Simulation summary

polar orthorhombic (Pca21) Hf0.5Zr0.5O2 with Ca on 3.12% of the cation sites and compensating vacancies on 1.56% of the O sites, (001) film at -2% biaxial strain, one quasi-random Zr16Hf15CaO63 cell, uniform polarization reversal through the tetragonal structure
functional: LDA
remark: the same calculation in r2SCAN+rVV10 missed its lab check; real films switch at far lower fields
intrinsic E_c from the steepest slope of the path (forward): 9.0 MV/cm
E_c,int from the path's maximum slope, backward direction: 7.2 MV/cm

otherwise clean Si0.5Ge0.5(001)-(2×1) coherently strained to Si (−2.0% strain), reaction PH* → P* + H* (decomposition of an adsorbed fragment; the group's H moves to a surface Si atom that is two bonds from its site) bridging the two atoms of one dimer (Si and Si), periodic surface cell, 2.36 nm²
functional: r²SCAN+rVV10
remark: one random arrangement of the alloy
R(H-Si) in the transition-state geometry, new bond: 1.68 Å
R(P-H) in the transition-state geometry, bond broken: 2.06 Å
lower bound on the size of the imaginary frequency along the reaction coordinate at the TS: 731 1/cm

MoF6* + Si* → MoF5* + SiF* on Si-terminated Mo3Si(110)
functional: harmonic transition-state theory on optB88-vdW//rev-vdW-DF2
remark: the same calculation in rev-vdW-DF2 missed its lab check on barriers
lg(k_f/s⁻¹) at 200 °C, site-normalised, unit coverages: 3.7
lg(k_f/s⁻¹) at 300 °C, site-normalised, unit coverages: 5.2
lg(k_f/s⁻¹) at 400 °C, site-normalised, unit coverages: 6.2
log10 of the reverse rate constant in s⁻¹ at 300 °C, per site at unit coverages: -2.5

amorphous HfAl2O5, reaction Al-O + NH3 → Al-NH2 + H-O of one molecule with one Al-O bond, at one 1.8 Å bond picked for a low transition state, with the attacked Al bonded to 4 O, and the leaving O to 3 Al at angles of 120° and 131° to the bond
functional: PBE0-D3(BJ) on r²SCAN+rVV10 geometries
remark: not checked against measurements; a learned potential made the glass; other bonds change too; the search is unsure in glasses with a metal; includes a lasting rearrangement of the glass
relative energy ΔE of the reactant complex (free gas + empty glass = 0): 0.17 eV

the reaction Ru(CH2CHCH2)2* → Ru(CH2CHCH2)(CH2CHCH)* + H* on Ru(0001)
functional: optB88-vdW//rev-vdW-DF2
remark: the same calculation in rev-vdW-DF2 missed its lab check; the barrier may be far too high, as the path may not begin at the reactant's lowest pose
barrier height from the adsorbed reactant to the transition state: 0.38 eV

non-crystalline In–Ga–Zn oxide with [In]:[Ga]:[Zn] = 1:1:2, O atom (of a hydroxyl; neighbours Zn at 1.97 Å (which has 6 O), Ga at 2.17 Å (5 O), In at 2.22 Å (5 O); H at 1.000 Å; 1.0 Å from the defect) at interstitial H (charge -1; as a hydroxyl; nearest metals Zn at 2.5 Å, Zn at 2.5 Å, Zn at 2.6 Å, Ga at 2.7 Å and In at 2.8 Å)
functional: HSE06 ΔSCF on r²SCAN geometries
remark: a learned potential made the glass; metals trap two of the electrons, and in HSE06 such forms are almost never as stable as charge +1; includes a lasting rearrangement of the glass; without the cell's charged background, about 0.2 eV higher per unit of positive charge
E_B(O 1s) − ⟨E_B(O 1s, defect-free film)⟩: 0.32 eV

CH3 adsorbate on a fluorinated α-Al2O3(0001) slab, 15.3 bridging F atoms/nm², molecularly adsorbed at 0.73 per nm²
functional: r²SCAN+rVV10
q_ads (Bader, net): 0.02 e
adsorption-induced vacuum level shift: -0.02 eV
adsorbate magnetic moment, Hirshfeld spin analysis, magnitude: 0.95 Bohr magnetons

bond-breaking attack of HF with HOAc on the Si–Si bond of the Si model cluster SiH(SiH3)2-SiH3 in water, 3 extra explicit H2O, [preassociated etchant] = 1 M, associative mechanism
functional: PBE0-D3(BJ)/SMD//B3LYP-D4
remark: this method missed its lab check
ΔG‡ at 25 °C (maximum rise in G from the reactants or any prior minimum): 130.4 kJ/mol
log10 of the Eyring rate constant per bond (s⁻¹) at 25 °C and 1 M preassociated etchant: -10.1